DFT results

monoclinic HgCd$_5$Se$_4$Te$_2$ (Cm, No. 8), neutral cadmium antisite on the tellurium site (next to 4 Cd), vs. pure elements, 36 atoms/cell; DFT-PBEsol; defect formation energy 2.5 eV
rhombohedral Al$_2$V$_5$C$_3$ (R$\bar{3}$m, No. 166), neutral carbon self-interstitial, vs. pure elements, 40 atoms/cell; PET-OMat-S (machine-learned potential); defect formation energy 1.7 eV
Mg3ScPt12 (P4/mmm), neutral Pt vacancy (site 2 of 5), 32-atom cell, from the pure elements; DFT-r2SCAN; defect formation energy 1.9 eV
cubic Pa$_3$P$_4$ (I$\bar{4}$3d, No. 220), neutral vacant protactinium site, 28-atom host supercell, Pa-rich regime; MACE-MPA-0 (machine-learned potential); defect formation energy 4.1 eV
monoclinic Al$_5$As$_3$Se$_3$ (Pm, No. 6), neutral vacant selenium site (2-fold site), vs. pure elements, 33 atoms/cell; DFT (LDA) (remark: doubtful: it includes the strain energy of another functional's geometry); defect formation energy 2.4 eV
orthorhombic PtZr$_2$Si$_2$ (Immm, No. 71), neutral platinum antisite on the silicon site, vs. pure elements, 35 atoms/cell; PET-OMat-S (machine-learned potential); defect formation energy 0.6 eV
Cd2SSe (Cm), neutral Li interstitial, 32-atom cell, from the pure elements; DFT-HSE06 (remark: doubtful: it includes the strain energy of another functional's geometry); defect formation energy 0.1 eV
SrPd4Ag (F-43m), neutral Ag vacancy, 24-atom cell, from the pure elements; optB86b-vdW (remark: doubtful: it includes the strain energy of another functional's geometry); defect formation energy 1.0 eV
monoclinic Zn$_5$AuNi$_6$ (P2/m, No. 10), neutral vacant zinc site (next to 2 Au, 8 Ni and 2 Zn), vs. pure elements, 24 atoms/cell; rMS-RPBEl (remark: doubtful: it includes the strain energy of another functional's geometry); defect formation energy 2.2 eV
rhombohedral SnIn$_2$CdO$_6$ (R3, No. 146), neutral vacant oxygen site (site 1 of 2), vs. pure elements, 30 atoms/cell; optB88-vdW (remark: doubtful: it includes the strain energy of another functional's geometry); defect formation energy 3.8 eV
monoclinic ZrHf$_5$N$_4$O$_6$ (Cm, No. 8), neutral vacant hafnium site (site 3 of 5), vs. pure elements, 32 atoms/cell; MACE-MPA-0 (machine-learned potential); defect formation energy 10.0 eV
cubic Al$_{12}$Ni (Im$\bar{3}$, No. 204), neutral vacant nickel site, 52-atom host supercell, Ni-rich regime; DFT-HSE06 (remark: doubtful: it includes the strain energy of another functional's geometry); defect formation energy 2.0 eV
trigonal Al$_3$Cu$_8$Ru (P3m1, No. 156), neutral aluminum antisite on the copper site (site 2 of 8), vs. pure elements, 36 atoms/cell; DFT-r2SCAN; defect formation energy -0.5 eV
monoclinic Ba$_2$GeO$_2$Te$_2$ (P2$_1$/m, No. 11), neutral germanium self-interstitial, vs. pure elements, 28 atoms/cell; DFT-r2SCAN; defect formation energy 2.8 eV
cubic copper aluminate (Fd$\bar{3}$m, No. 227), neutral vacant oxygen site, vs. pure elements, 28 atoms/cell; MACE-MPA-0 (machine-learned potential); defect formation energy 3.6 eV
monoclinic ZrHfGe$_2$O$_8$ (Pm, No. 6), neutral zirconium antisite on the hafnium site, vs. pure elements, 48 atoms/cell; revTPSS (remark: doubtful: it includes the strain energy of another functional's geometry); defect formation energy 0.5 eV
NbSn2S6 (R-3), neutral Li interstitial, 36-atom cell, from the pure elements; vdW-DF (remark: doubtful: it includes the strain energy of another functional's geometry); defect formation energy -2.4 eV
rhombohedral barium hafnium sulfide (R$\bar{3}$c, No. 167), neutral vacant barium site, vs. pure elements, 30 atoms/cell; DFT-PBEsol (remark: doubtful); defect formation energy 7.3 eV
SnGe7Se3Te5 (Pm), neutral Ge-on-Se antisite (site 1 of 3), 32-atom cell, from the pure elements; DFT-PBEsol; defect formation energy 1.5 eV
tetragonal Al$_4$Pt$_2$RhRu (P4mm, No. 99), neutral vacant platinum site (next to 8 Al, 5 Pt and 1 Ru), vs. pure elements, 32 atoms/cell; TM (remark: doubtful: it includes the strain energy of another functional's geometry); defect formation energy 2.1 eV
La2RuZn3 (R-3m), neutral Ru vacancy, 24-atom cell, from the pure elements; PET-OMAD-S (machine-learned potential); defect formation energy 0.9 eV
Li3VF6 (C2/c), neutral Li vacancy (site 5 of 5), 60-atom cell, from the pure elements; DFT-HSE06 (remark: doubtful: it includes the strain energy of another functional's geometry); defect formation energy 4.9 eV
orthorhombic FeRuP$_2$ (Pmc2$_1$, No. 26), neutral phosphorus antisite on the ruthenium site, vs. pure elements, 32 atoms/cell; DFT-r2SCAN (remark: doubtful); defect formation energy 3.7 eV
cubic TiAu$_3$NaTe$_4$ (P$\bar{4}$3m, No. 215), neutral sodium antisite on the gold site, vs. pure elements, 36 atoms/cell; DFT-PBEsol; defect formation energy -0.8 eV